Calculated properties

K2ZrF6 (C2/c), (110) surface, 11.3 Å film by HSE06 hybrid DFT -> conduction band minimum below the vacuum level 0.60 eV
Cs2SiH6 (P-3m1), neutral Cs interstitial, 54-atom cell by r2SCAN meta-GGA -> maximum host-atom displacement 1.140 Å
(0 0 1) GaMg2Ba2 surface (C2/c), 11.2 Å thick film by DFT (PBEsol) -> density of states within about 0.2 eV of the Fermi energy 0.901 states/eV per atom
Li2BaAs2 (I4/mmm), (100) surface, 11.2 Å film by r2SCAN meta-GGA -> conduction band minimum below the vacuum level 2.14 eV
MgB7 (Imma), Ba substituting for Mg (12-fold site), 1 in 4 by r2SCAN meta-GGA -> substitution energy 7.85 eV
(1 0 0) RuTa4 surface (I4/m), 7.2 Å thick film by r2SCAN meta-GGA -> workfunction 3.86 eV
Mo2AsS2 (P21/m), (010) surface, 7.9 Å film by r2SCAN meta-GGA -> mean nearest-neighbour distance 2.356 Å, slab thickness between the outermost nuclei 7.372 Å, shortest interatomic contact 2.269 Å
post-perovskite IrCaO3 by HSE03 -> density of states within about 0.4 eV of the Fermi energy 0.309 states/eV per atom
Ni2Cu4SnSb7 (Pm) by DFT (PBEsol) (remark: doubtful: the cell and its end members may not have kept one structure) -> ΔE_mix vs. R-3m NiCu2Sn4 and R-3m NiCu2Sb4 45.26 meV/atom
(11-20) AlAu6La2 surface (P-3m1), 12.5 Å thick film by HSE12 -> density of states within about 0.2 eV of the Fermi energy 0.334 states/eV per atom
Al5Cu2AgCo2 (Cm) by DFT (PBEsol) -> heat of formation -0.27 eV per atom
In6Al2P5As3 (P1), neutral P vacancy (site 3 of 5), 32-atom cell by DFT-LDA -> theoretical largest eigenvalue gap in the neighborhood of the Fermi level 0.286 eV, theoretical gap between the highest occupied and lowest unoccupied levels 0.000 eV
GaIn2Se2S (P3m1), bromine substituting for selenium (site 2 of 4), 1 in every 16 substituted by r²SCAN+D3(BJ) (remark: doubtful: the moment doesn't fit the electron count, so bands are partly filled on this k-mesh) -> net spin magnetization integrated over the cell 0.778 μ_B, largest atomic spin magnetic moment 0.069 μ_B
ordered Cd0.75Zn0.25S (P-4m2), gallium substituting for cadmium (site 2 of 2), 1 in every 12 substituted by PET-MAD-S 1.6 (machine-learned potential) -> substitution energy 0.30 eV
(10-10) Cu2Ni7 surface (P-62m), 11.7 Å thick film by BEEF-vdW -> workfunction 5.14 eV
(0 1 0) ZrAg2Sr2S5 surface (C2/m), 7.7 Å thick film by HISS -> ionization potential 6.41 eV